Computed values

Formula & Space group & Case & Method & Remark & Result \\
\hline
Co₄Nb₅W & P4/mmm & - & r²SCAN & - & near-Fermi-level density of states (DOS, window half-width ≈ 0.2 eV) 1.044 states/eV per atom \\
Ru₃Ta₂ & C2/m & - & BEEF-vdW & - & near-Fermi-level density of states (DOS, window half-width ≈ 0.2 eV) 0.982 states/eV per atom \\
ThSi2-type YSi2 & I41/amd & +3.6% biaxial strain in the (001) plane & r2SCAN-L & - & near-Fermi-level density of states (DOS, window half-width ≈ 0.2 eV) 0.464 states/eV per atom; ⟨σ∥⟩ (tension positive) 0.203 GPa \\
BiIn₂Ni₃ & P6/mmm & (0001)-plane biaxial strain: +2.25% & HSE & - & near-Fermi-level density of states (DOS, window half-width ≈ 0.2 eV) 0.393 states/eV per atom \\
Fe5In & Cmmm & - & GGA-PBEsol & - & near-Fermi-level density of states (DOS, window half-width ≈ 0.2 eV) 0.872 states/eV per atom; electron spin polarization in an energy window around EF -32.00 %; largest on-site spin moment 2.483 μB \\
VSiSe & P4/nmm & - & HSE & - & near-Fermi-level density of states (DOS, window half-width ≈ 0.2 eV) 0.307 states/eV per atom \\
AgCl₄Cu₂ & P4̄2m & at p = 4 GPa & GGA-PBEsol & doubtful: the average over energy may be far from the value at the Fermi level itself, and can even change the other way & near-Fermi-level density of states (DOS, window half-width ≈ 0.2 eV) 0.941 states/eV per atom \\
Ag₄Ga₃Sr₂Zn & P4̄m2 & - & vdW-DF2 & - & near-Fermi-level density of states (DOS, window half-width ≈ 0.2 eV) 0.537 states/eV per atom \\
CrMn2Co & Fm-3m & +0.8% biaxial strain in the (110) plane & DFT-LDA & doubtful & near-Fermi-level density of states (DOS, window half-width ≈ 0.2 eV) 0.617 states/eV per atom; Fermi velocity averaged over the Fermi surface 2.746 10⁵ m/s; electron spin polarization in an energy window around EF 31.73 %; largest on-site spin moment 2.027 μB; E_MCA (positive: easy axis, negative: easy plane) -0.002 meV/atom; MCA energy density (+ easy axis, − easy plane) -0.027 MJ/m³ \\
CoFe₄Ga₅ & P4/mmm & (001)-plane biaxial strain: -2% & BEEF-vdW & - & near-Fermi-level density of states (DOS, window half-width ≈ 0.2 eV) 0.983 states/eV per atom; electron spin polarization in an energy window around EF -69.05 %; largest on-site spin moment 0.730 μB \\
Fe₂In & P3̄m1 & at the lattice parameters of Fe₂Al & WC & - & near-Fermi-level density of states (DOS, window half-width ≈ 0.2 eV) 0.548 states/eV per atom; Fermi velocity averaged over the Fermi surface 4.698 10⁵ m/s; electron spin polarization in an energy window around EF -29.75 %; largest on-site spin moment 2.208 μB \\
BrCl₅Cs₂Ru & I4mm & - & GGA-PBEsol & - & near-Fermi-level density of states (DOS, window half-width ≈ 0.2 eV) 0.732 states/eV per atom; electron spin polarization in an energy window around EF -99.99 %; largest on-site spin moment 1.216 μB \\
iridium(VI) oxide & R3̄c & (112̄0)-plane biaxial strain: +2% & MS0 & - & near-Fermi-level density of states (DOS, window half-width ≈ 0.2 eV) 0.469 states/eV per atom \\
dibarium nitride & R3̄m & - & r²SCAN & - & near-Fermi-level density of states (DOS, window half-width ≈ 0.2 eV) 0.537 states/eV per atom; Fermi velocity averaged over the Fermi surface 3.095 10⁵ m/s \\
GaMgOY₂ & P4/mmm & - & r2SCAN-L & - & near-Fermi-level density of states (DOS, window half-width ≈ 0.2 eV) 0.632 states/eV per atom \\
BiTa₅ & Cmmm & at the lattice parameters of Zr₅Bi & GGA-PBEsol & - & near-Fermi-level density of states (DOS, window half-width ≈ 0.2 eV) 1.076 states/eV per atom \\